ikunolite (Bi4S3) was studied in DFT (r2SCAN), where its N(E) within ~0.4 eV of EF equals 0.171 states/eV per atom.